First-principles data

According to r²SCAN+U, CaMnO(BO3) [Pnma] has a VB effective density of states at 300 K of 5.1e+19 cm⁻³, an energy offset ΔE to the next same-spin valence band of 0.28 eV and a magnitude of the VBM offset between spin channels of 1.54 eV.

According to r²SCAN, GaZn3Ti2 [Pmm2] has a shortest Zn–Zn distance of 2.41 angstrom, a nearest-neighbour Zn–Ga distance of 2.45 angstrom, a nearest-neighbour Ti–Ga distance of 2.82 angstrom and a nearest-neighbour Ti–Zn distance of 2.82 angstrom.

According to r²SCAN, Hf2Ni2Ga [P4/mbm] has an unscreened intraband plasma energy of 3.94 eV, a smallest principal Drude plasma energy ħω_p of 2.57 eV, a lowest plasmon energy of 16.81 eV, a solar absorptance of an opaque sample of 42 %, a T_lum (film thickness 10 nm) of 23 % and a bandwidth of hyperbolic dispersion of 0.00 eV.

At the r²SCAN level, Al5Fe2Zr [Cmme] shows a principal EFG component Vzz at the Zr site of -0.71 ×10²¹ V/m², an EFG asymmetry parameter η at the Zr site of 0.56, a size of the Zr NMR quadrupolar coupling CQ of 3.01 MHz, a highest Zr NQR frequency of 0.857 MHz, a principal EFG component Vzz at the Fe site of -1.26 ×10²¹ V/m² and an EFG asymmetry parameter η at the Fe site of 0.30.

At the r²SCAN+rVV10 level, SrGaAs [Pnma] shows a stiffness matrix element C11 of 76.1 GPa, a stiffness matrix element C12 of 25.4 GPa, a stiffness matrix element C13 of 29.5 GPa, a stiffness matrix element C22 of 90.4 GPa, a stiffness matrix element C23 of 32.9 GPa and a stiffness matrix element C33 of 83.7 GPa.

At the r²SCAN level, Ti2CrIr2PdAl2 [P-4m2] shows a modulus of rigidity of 81.6 GPa, a modulus of elasticity in tension of 215 GPa, a negative ratio of transverse to axial strain of 0.32, a crystallographic density Dx of 10.1 g/cc, a bulk modulus of 197 GPa and an elastic anisotropy index Aᵁ of 1.4.

At the r²SCAN level, CuErGe [P63mc] shows an unscreened intraband plasma energy of 2.04 eV, a smallest principal Drude plasma energy ħω_p of 1.32 eV, a lowest plasmon energy of 15.24 eV, a solar absorptance of an opaque sample of 48 %, a T_lum (film thickness 10 nm) of 15 % and a bandwidth of hyperbolic dispersion of 0.00 eV.

According to r²SCAN, Ag2Cu2La [I4/mmm] has an Ag 4d orbital occupancy per atom of 9.8 and an occupied Ag 4d band center relative to the Fermi level of -5.09 eV.

According to r²SCAN, YMn2Si2 [I4/mmm] has a principal EFG component Vzz at the Si site of 1.93 ×10²¹ V/m² and an EFG asymmetry parameter η at the Si site of 0.00.

At the r²SCAN level, InKSiF6 [P312] shows a nearest-neighbour Si–F distance of 1.70 angstrom, a nearest-neighbour K–F distance of 2.58 angstrom and a nearest-neighbour In–F distance of 2.82 angstrom.

According to r²SCAN, Cu2Zr [I4/mmm] has a Zr 4d orbital occupancy per atom of 3.3, an occupied Zr 4d band center relative to the Fermi level of -2.42 eV, a Cu 3d orbital occupancy per atom of 9.7 and an occupied Cu 3d band center relative to the Fermi level of -3.60 eV.

At the r²SCAN level, the 155Gd Mössbauer resonance in Ru2GdSiC [Cmcm] shows a Gd isomer shift relative to the SmPd3 source of 0.55 mm/s, an electric quadrupole interaction parameter eQV_zz for gadolinium of -1.25 mm/s, a principal EFG component Vzz at the Gd site of -2.85 ×10²¹ V/m² and an EFG asymmetry parameter η at the Gd site of 0.22.